When the reaction H2O(g) → O(surface) + H2(g) on H-capped Ge(111) (H:Ge = 1:1 in the top layer) carrying 1.6 adsorbed O per nm² (1.25 nm² cell) is calculated with HSE06//r²SCAN+rVV10 (remark: r2SCAN+rVV10 missed its lab check on metals), the cumulative average reaction energy up to this coverage, starting from zero is 0.14 eV.
When the reaction 1/2 O2(g) → O(surface) on Pd(111) + 15.3 O/nm² (adsorbed on the bare surface) (0.79 nm² cell) is calculated with RPBE//r²SCAN+rVV10 (remark: r2SCAN+rVV10 missed its lab check; a rebuilt layer, which a real surface needn't reach; its electronic state is in doubt; r2SCAN+rVV10's magnetism here may be an artefact), the cumulative average reaction energy up to this coverage, starting from zero is -0.31 eV and the coverage-averaged reaction energy, 11.5 nm⁻² → this coverage is -0.17 eV.
When the reaction HCl(g) → HCl(surface, split or whole) on originally bare (010) face of alpha-MoO₃ after uptake of 10.8 HCl molecules per square nanometer (1.29 nm² cell) is calculated with r²SCAN+rVV10 (remark: not checked against measurements; a rebuilt layer, which a real surface needn't reach; the slab may be too thin), the cumulative average reaction energy up to this coverage, starting from zero is -0.41 eV and the coverage-averaged reaction energy, 7.0 nm⁻² → this coverage is -0.38 eV.
When the reaction N(surface) + 3 HBr(g) → 3 Br(surface) + NH3(g) on reconstructed clean β-Si₃N₄(0001) surface after replacement of 2.0 N atoms per nm² with 3 Br each (1.50 nm² cell) is calculated with r²SCAN+rVV10 (remark: not checked against measurements; a rebuilt layer, which a real surface needn't reach; its edge-sharing tetrahedra may be unusually reactive), the cumulative average reaction energy up to this coverage, starting from zero is -7.42 eV and the coverage-averaged reaction energy, 1.3 nm⁻² → this coverage is -7.92 eV.
We ran rev-vdW-DF2//r²SCAN+rVV10 on the reaction 1/2 I2(g) → I(surface) on silicon (111) surface, initially bare with a (2×2) adatom and rest-atom structure, with 3.9 × 10¹⁴ I atoms/cm² adsorbed (1.53 nm² cell) (remark: r2SCAN+rVV10 missed its lab check on metals; a rebuilt layer, which a real surface needn't reach) and found that its cumulative average reaction energy up to this coverage, starting from zero is -1.86 eV and its coverage-averaged reaction energy, 2.6 nm⁻² → this coverage is -1.79 eV.
When the reaction HCl(g) → HCl(surface, split or whole) on GaN(0001), with NH2 on three in four of the top Ga atoms and NH3 on the rest, after adsorbing 1.0 HCl per nm² (1.05 nm² cell) is calculated with rev-vdW-DF2//r²SCAN+rVV10 (remark: not checked against measurements; a rebuilt layer, which a real surface needn't reach; the polar slab has an unscreened field), the cumulative average reaction energy up to this coverage, starting from zero is -1.31 eV.
We ran r²SCAN+rVV10 on the reaction 1/2 Cl2(g) → Cl(surface) on Ir(100) + 0.9 Cl/nm² (adsorbed on the bare surface) (1.18 nm² cell) (remark: this method missed its lab check) and found that its cumulative average reaction energy up to this coverage, starting from zero is -2.35 eV.
When the reaction S(g) → S(surface) on S/ZrN(100) with 2.4 S atoms nm⁻² adsorbed on the originally clean surface (0.84 nm² cell) is calculated with r²SCAN+rVV10 (remark: not checked against measurements), the cumulative average reaction energy up to this coverage, starting from zero is -4.96 eV.
We ran r²SCAN+rVV10 on the reaction O(surface) + 1/2 S2(g) → S(surface) + 1/2 O2(g) on initially bare rutile SnO2(110), after replacing 7.0 O per nm² by S (1.29 nm² cell) (remark: not checked against measurements; sensitive to the slab's thickness) and found that its cumulative average reaction energy up to this coverage, starting from zero is 1.25 eV.
We ran rev-vdW-DF2//r²SCAN+rVV10 on the reaction S(g) → S(surface) on reconstructed clean C54-TiSi₂(001) after adsorption of 11.5 S per nm² (1.57 nm² cell) (remark: not checked against measurements; a rebuilt layer, which a real surface needn't reach) and found that its cumulative average reaction energy up to this coverage, starting from zero is -4.61 eV.
When the reaction HCl(g) → Cl(surface) + 1/2 H2(g) on Cl/In₀.₅Ga₀.₅As(110) with 12.3 Cl atoms nm⁻² adsorbed on the originally clean surface (1.46 nm² cell) is calculated with HSE06//r²SCAN+rVV10 (remark: r2SCAN+rVV10 missed its lab check on metals; a rebuilt layer, which a real surface needn't reach; the alloy is an ordered stand-in), the cumulative average reaction energy up to this coverage, starting from zero is -0.46 eV.
We ran rev-vdW-DF2//r²SCAN+rVV10 on the reaction HF(g) → F(surface) + 1/2 H2(g) on Ag(100) + 6.0 F/nm² (adsorbed on the bare surface) (1.33 nm² cell) (remark: r2SCAN+rVV10 missed its lab check) and found that its cumulative average reaction energy up to this coverage, starting from zero is 0.11 eV.